First-principles data

[r²SCAN] Ag5HgSn2 (#6), point defect Cd_Sn (site 1 of 2), 1 of 8 replaced: substitution energy = -0.48 eV
[GGA-PBE] CSi3 (#42), (100) facet, 6.8 Å thick film: ionization energy = 4.94 eV
[GGA-PBE] Li2Sn5 (P4/mbm), Ga substituting for Li, 1 in 8 (remark: doubtful: it includes the strain energy of another functional's geometry): substitution energy = 1.05 eV
[GGA-PBE] cadmium indium selenide (#121), (101) facet, 5.2 Å thick film (remark: doubtful: it includes the strain energy of another functional's geometry): surface energy = 0.36 J/m2
[revPBE+D3] Ga5AlAs6 (#156), neutral point defect Al_i, relative to the pure elements, supercell of 36 atoms (remark: doubtful: it includes the strain energy of another functional's geometry): defect formation energy = 2.31 eV
[GGA-PBEsol] manganese(II) metavanadate (#12), neutral point defect Vac_O (site 3 of 3), relative to the pure elements, supercell of 27 atoms: defect formation energy = 4.14 eV
[r²SCAN] SrCu5 (#191), biaxially strained by +3% in the (0001) plane: density of states within about 0.4 eV of the Fermi level = 0.386 states/eV per atom
[r²SCAN] La2Sb (#139), point defect Sn_Sb, 1 of 10 replaced (remark: doubtful: it includes the strain energy of another functional's geometry): substitution energy = 1.04 eV
[BLYP] C54 titanium disilicide (#70), (001) facet, 10.7 Å thick film (remark: doubtful: it includes the strain energy of another functional's geometry): surface energy = 1.32 J/m2
[HSE06@PBE] bulk Janus 3R-MoSSe: computed smallest direct gap = 2.295 eV
[HSE06@PBE] zinc blende indium(III) phosphide (#216), (110) facet, 6.2 Å thick film: computed band gap = 1.18 eV; vs lab value: bulk InP (cubic (-43m), F-43m): band gap = 1.35 eV
[r²SCAN] ZrGeO4 (Cmmm), (010) surface, 16.9 Å film: surface energy = 1.29 J/m2
[GGA-PBEsol] GeSi2C2Sn (P3m1), neutral Cu interstitial, 24-atom cell, from the pure elements: defect formation energy = 2.18 eV
[GGA-PBE] ZrPbO4 (#141): energy of formation = -1.90 eV/atom
[r²SCAN] K3NbO8 (#121), neutral point defect V_O (5-fold site), 24 atoms/cell: mean outward shift of the defect site's first shell of neighbours = -0.609 Å, largest shift of a host atom = 0.610 Å
[GGA-PBEsol] CdSb-type zinc monoantimonide, point defect Sn_Sb, 1 of 16 replaced: substitution energy = 0.50 eV